Computed values

[r2SCAN+rVV10] initially bare Si0.5Ge0.5(100), with buckled dimers (p(2×2)), after adsorbing 3.3 Br per nm², surface unit cell of 1.23 nm² (remark: one random arrangement of the alloy): mean Bader charge before modification of surface Si bonded to 1 Br of the added atoms = 0.03 e, Q_Bader (mean, after modification) of surface Si bonded to 1 added Br = 0.72 e, mean bond distance ⟨r⟩ before surface treatment for the surviving backbonds to Ge and Si of a surface Si atom to which the treatment attaches 1 Br = 2.382 angstrom, mean interatomic distance along the retained back-bonds between surface Si bound to 1 newly introduced Br and its Ge and Si neighbours, following modification = 2.422 angstrom
[r2SCAN+rVV10] pristine rutile SnO2(110) after adsorption of 4.7 HCl/nm², surface unit cell of 1.29 nm² (remark: sensitive to the slab's thickness): mean Bader charge before modification of surface Sn bonded to 1 Cl of the added atoms = 2.53 e, Q_Bader (mean, after modification) of surface Sn bonded to 1 added Cl = 2.53 e, mean interatomic distance, prior to modification, along the Sn–O back bonds that stay intact, for surface Sn binding 1 added Cl = 2.035 angstrom, average length of the unbroken Sn–O back bonds after surface modification, for surface Sn atoms with 1 added Cl attached = 2.076 angstrom